We ran BEEF-vdW on the (110) surface plane of SrAuBi (No. 216) (thickness t = 10.0 Å) and found that its D(E) averaged from about 0.2 eV below to about 0.2 eV above E_F is 0.185 states/eV per atom.

When the (110) surface plane of Cr3Pd2 (No. 139) (thickness t = 3.9 Å) is calculated with HSE06, the D(E) averaged from about 0.2 eV below to about 0.2 eV above E_F is 0.774 states/eV per atom.

When RuPt8 (I4/mmm) is calculated with r2SCAN, the D(E) averaged from about 0.2 eV below to about 0.2 eV above E_F is 1.747 states/eV per atom.

We ran r²SCAN+SOC on HfTa4Nb5 (No. 123) and found that its D(E) averaged from about 0.2 eV below to about 0.2 eV above E_F is 1.400 states/eV per atom.

We ran optB86b-vdW on the (010) surface plane of Pd3Ag2Sn (No. 65) (thickness t = 18.4 Å) and found that its D(E) averaged from about 0.2 eV below to about 0.2 eV above E_F is 0.267 states/eV per atom.

When a film, in (001) orientation, of MgZr (approx. thickness: 10 Å, orientation: {100} (parent cubic basis), substitution: Ag for outermost Mg) is calculated with HSE06 (remark: doubtful), the D(E) averaged from about 0.2 eV below to about 0.2 eV above E_F is 0.525 states/eV per atom.

We ran SG4 on the (110) surface plane of Ir3Pt (No. 123) (thickness t = 9.6 Å) and found that its D(E) averaged from about 0.2 eV below to about 0.2 eV above E_F is 1.273 states/eV per atom.

When HfZr4C4 (No. 87) is calculated with HSE06, the D(E) averaged from about 0.2 eV below to about 0.2 eV above E_F is 0.216 states/eV per atom.

When the (11-20) surface of YNi2In (R-3m) (8.8 Å film) is calculated with HLE17, the D(E) averaged from about 0.2 eV below to about 0.2 eV above E_F is 0.754 states/eV per atom.

When the (110) surface plane of InTeS (No. 63) (thickness t = 11.3 Å) is calculated with LDA, the D(E) averaged from about 0.2 eV below to about 0.2 eV above E_F is 0.259 states/eV per atom.

We ran MVS on a film, in (100) orientation, of Pd8SbTe2 (slab thickness of about 7 Å, indexed in the ordered cell, Te atoms nearest the surface replaced with S) and found that its D(E) averaged from about 0.2 eV below to about 0.2 eV above E_F is 0.441 states/eV per atom.

When the (110) surface of MnFe2CoPt2 (P4mm) (5.6 Å film) is calculated with PBEsol, the D(E) averaged from about 0.2 eV below to about 0.2 eV above E_F is 1.270 states/eV per atom and the spin polarization ratio near the Fermi energy is -26.10 %.